First-principles data

TiAl (space group I4_1/amd, No. 141)
functional: DFT-r2SCAN
remark: metallic, and in good metals electrons carry most of the heat
bulk over shear modulus: 2.49
longitudinal sound speed: 6.94 km/s
transverse sound speed: 3.55 km/s
mean sound speed: 3.98 km/s
Debye temperature: 468 K
minimum lattice thermal conductivity: 1.2 W/(m K)

CaMg2Zn6 (space group Immm)
functional: DFT-r2SCAN
absorption of a small sphere in water (400 to 700 nm): 12 μm²/μm³
absorption of a small sphere in water (700 to 1350 nm): 2.8 μm²/μm³

SrRh2As2 (space group I4/mmm)
functional: DFT-r2SCAN
unscreened plasma energy of free electrons: 4.10 eV
least unscreened plasma energy over polarisations: 4.02 eV
lowest plasmon: 15.64 eV
sunlight absorbed by an opaque piece: 49 %
daylight through a 10 nm film: 34 %
width of hyperbolic range: 0.00 eV

Fe2PdPt6 (space group C2/m, No. 12)
functional: DFT-r2SCAN
states at Fermi level with spin-orbit coupling: 0.75 per eV per atom

Ti2WGe2 (space group P4/mbm)
functional: DFT-r2SCAN
remark: metallic, and in good metals electrons carry most of the heat
bulk over shear modulus: 2.01
longitudinal sound speed: 5.69 km/s
transverse sound speed: 3.11 km/s
mean sound speed: 3.47 km/s
Debye temperature: 414 K
minimum lattice thermal conductivity: 1.1 W/(m K)

BiMnRuO6 (space group P4_2nm, No. 102)
functional: r2SCAN+U
quadrupole coupling size (Mn): 53.2 MHz
highest NQR line (Mn): 15.2 MHz
field gradient Vzz (Ru): 10.9 ×10²¹ V/m²
field gradient's asymmetry (Ru): 0.41
quadrupole coupling size (Ru): 121 MHz
highest NQR line (Ru): 35.2 MHz

Ta3W2 (space group I4/mmm)
functional: DFT-r2SCAN
remark: metallic, and in good metals electrons carry most of the heat
electronic thermal conductivity by Wiedemann Franz at 300 K: 71 W/(m K)
bulk over shear modulus: 3.74
longitudinal sound speed: 4.30 km/s
transverse sound speed: 1.91 km/s
mean sound speed: 2.15 km/s
Debye temperature: 249 K
minimum lattice thermal conductivity: 0.68 W/(m K)
expt.: Ta0.60W0.40 (alloy, A2 (bcc), Im-3m): Debye temperature 291 K (calorimetric, low-temperature limit)

WFe2 (space group P63/mmc)
functional: r2SCAN + SOC
magnetic anisotropy constant: -4.64 MJ/m³
magnetic anisotropy energy: -0.56 meV per magnetic atom
spin magnetisation: 1.56 T